Computed values

compound, case, functional, remark, result
two-atom system of uncharged Ga and W in free space, "lowest potential curve found, separated-atom asymptote set to zero", scalar-relativistic ωB97M-V, "not checked against measurements; lacks spin-orbit coupling, which matters here", pair interaction energy at an interatomic distance of 1 Å 170.5 eV; pair interaction energy at an interatomic distance of 1.1 Å 107.8 eV; pair interaction energy at an interatomic distance of 1.2 Å 68.86 eV; pair interaction energy at an interatomic distance of 1.3 Å 44.22 eV; pair interaction energy at an interatomic distance of 1.4 Å 28.52 eV; pair interaction energy at an interatomic distance of 1.5 Å 18.36 eV
an isolated pair of neutral P and S atoms, "lowest electronic state found, relative to the separate atoms", scalar-relativistic CCSD(T), not checked against measurements, pair interaction energy at an interatomic distance of 1.5 Å 0.967 eV; pair interaction energy at an interatomic distance of 1.6 Å -1.805 eV; pair interaction energy at an interatomic distance of 1.8 Å -4.030 eV
two-atom system of uncharged Ca and Cu in free space, "lowest potential curve found, separated-atom asymptote set to zero", scalar-relativistic MP2, not checked against measurements, pair interaction energy at an interatomic distance of 2 Å 0.231 eV; pair interaction energy at an interatomic distance of 2.2 Å -0.649 eV
an isolated pair of neutral Mo and Bi atoms, "lowest electronic state found, relative to the separate atoms", scalar-relativistic r²SCAN, "not checked against measurements; lacks spin-orbit coupling, which matters here", pair interaction energy at an interatomic distance of 1.2 Å 134.4 eV; pair interaction energy at an interatomic distance of 1.3 Å 91.04 eV; pair interaction energy at an interatomic distance of 1.4 Å 62.13 eV; pair interaction energy at an interatomic distance of 1.5 Å 42.04 eV; pair interaction energy at an interatomic distance of 1.6 Å 28.12 eV; pair interaction energy at an interatomic distance of 1.8 Å 11.22 eV
two-atom system of uncharged As and I in free space, "lowest potential curve found, separated-atom asymptote set to zero", scalar-relativistic Hartree-Fock, not checked against measurements, pair interaction energy at an interatomic distance of 1.3 Å 63.36 eV; pair interaction energy at an interatomic distance of 1.4 Å 43.21 eV; pair interaction energy at an interatomic distance of 1.5 Å 29.16 eV; pair interaction energy at an interatomic distance of 1.6 Å 19.31 eV; pair interaction energy at an interatomic distance of 1.8 Å 7.711 eV; pair interaction energy at an interatomic distance of 2 Å 2.303 eV
two-atom system of uncharged B and K in free space, "lowest potential curve found, separated-atom asymptote set to zero", scalar-relativistic Hartree-Fock, not checked against measurements, pair interaction energy at an interatomic distance of 0.07 Å 12167.8 eV; pair interaction energy at an interatomic distance of 0.1 Å 7212.0 eV; pair interaction energy at an interatomic distance of 0.125 Å 5086.7 eV; pair interaction energy at an interatomic distance of 0.15 Å 3780.0 eV; pair interaction energy at an interatomic distance of 0.2 Å 2296.6 eV; pair interaction energy at an interatomic distance of 0.25 Å 1487.8 eV
two-atom system of uncharged Al and Rb in free space, "lowest potential curve found, separated-atom asymptote set to zero", scalar-relativistic PBE0, not checked against measurements, pair interaction energy at an interatomic distance of 1.8 Å 6.546 eV; pair interaction energy at an interatomic distance of 2 Å 3.446 eV; pair interaction energy at an interatomic distance of 2.2 Å 1.719 eV; pair interaction energy at an interatomic distance of 2.4 Å 0.717 eV; pair interaction energy at an interatomic distance of 2.6 Å 0.150 eV; pair interaction energy at an interatomic distance of 2.8 Å -0.140 eV
two-atom system of uncharged Cd and Hf in free space, "lowest potential curve found, separated-atom asymptote set to zero", scalar-relativistic CCSD(T), not checked against measurements, pair interaction energy at an interatomic distance of 0.45 Å 5354.7 eV; pair interaction energy at an interatomic distance of 0.9 Å 406.7 eV; pair interaction energy at an interatomic distance of 1 Å 252.1 eV
two-atom system of uncharged Pd and Ag in free space, "lowest potential curve found, separated-atom asymptote set to zero", scalar-relativistic CCSD(T), "not checked against measurements; less sure, as one determinant describes the pair poorly", pair interaction energy at an interatomic distance of 1.4 Å 40.85 eV; pair interaction energy at an interatomic distance of 2.2 Å -0.214 eV; pair interaction energy at an interatomic distance of 2.4 Å -0.822 eV
two-atom system of uncharged H and Pt in free space, "lowest potential curve found, separated-atom asymptote set to zero", scalar-relativistic CCSD(T), "not checked against measurements; lacks spin-orbit coupling, which matters here", pair interaction energy at an interatomic distance of 1 Å 3.984 eV; pair interaction energy at an interatomic distance of 1.1 Å 0.334 eV; pair interaction energy at an interatomic distance of 1.2 Å -1.778 eV; pair interaction energy at an interatomic distance of 1.3 Å -2.928 eV
two-atom system of uncharged B and Tl in free space, "lowest potential curve found, separated-atom asymptote set to zero", scalar-relativistic ωB97M-V, "not checked against measurements; lacks spin-orbit coupling, which matters here", pair interaction energy at an interatomic distance of 0.8 Å 137.4 eV; pair interaction energy at an interatomic distance of 0.9 Å 84.95 eV; pair interaction energy at an interatomic distance of 1 Å 53.80 eV; pair interaction energy at an interatomic distance of 1.1 Å 34.58 eV; pair interaction energy at an interatomic distance of 1.2 Å 22.29 eV; pair interaction energy at an interatomic distance of 1.3 Å 14.22 eV
two-atom system of uncharged Sr and Tc in free space, "lowest potential curve found, separated-atom asymptote set to zero", scalar-relativistic Hartree-Fock, not checked against measurements, pair interaction energy at an interatomic distance of 0.3 Å 9978.1 eV; pair interaction energy at an interatomic distance of 0.35 Å 6717.2 eV; pair interaction energy at an interatomic distance of 0.4 Å 4774.7 eV; pair interaction energy at an interatomic distance of 0.45 Å 3391.1 eV; pair interaction energy at an interatomic distance of 0.5 Å 2423.2 eV; pair interaction energy at an interatomic distance of 0.6 Å 1344.1 eV
two-atom system of uncharged B and Nb in free space, "lowest potential curve found, separated-atom asymptote set to zero", scalar-relativistic LDA, not checked against measurements, pair interaction energy at an interatomic distance of 0.4 Å 851.9 eV; pair interaction energy at an interatomic distance of 0.45 Å 614.8 eV; pair interaction energy at an interatomic distance of 0.5 Å 454.5 eV; pair interaction energy at an interatomic distance of 0.6 Å 262.8 eV; pair interaction energy at an interatomic distance of 0.7 Å 157.0 eV; pair interaction energy at an interatomic distance of 0.8 Å 93.14 eV
two-atom system of uncharged Cl and V in free space, "lowest potential curve found, separated-atom asymptote set to zero", scalar-relativistic ωB97M-V, not checked against measurements, pair interaction energy at an interatomic distance of 1.8 Å -2.247 eV; pair interaction energy at an interatomic distance of 2 Å -3.922 eV
two-atom system of uncharged C and Ar in free space, "lowest potential curve found, separated-atom asymptote set to zero", scalar-relativistic ωB97M-V, not checked against measurements, pair interaction energy at an interatomic distance of 0.8 Å 74.56 eV; pair interaction energy at an interatomic distance of 0.9 Å 44.48 eV; pair interaction energy at an interatomic distance of 1 Å 26.67 eV; pair interaction energy at an interatomic distance of 1.1 Å 16.21 eV; pair interaction energy at an interatomic distance of 1.2 Å 10.08 eV; pair interaction energy at an interatomic distance of 1.3 Å 6.445 eV
two-atom system of uncharged C and Ca in free space, "lowest potential curve found, separated-atom asymptote set to zero", scalar-relativistic LDA, not checked against measurements, pair interaction energy at an interatomic distance of 0.8 Å 63.80 eV; pair interaction energy at an interatomic distance of 0.9 Å 35.67 eV; pair interaction energy at an interatomic distance of 1 Å 19.95 eV; pair interaction energy at an interatomic distance of 1.1 Å 11.20 eV; pair interaction energy at an interatomic distance of 1.2 Å 6.194 eV; pair interaction energy at an interatomic distance of 1.3 Å 3.151 eV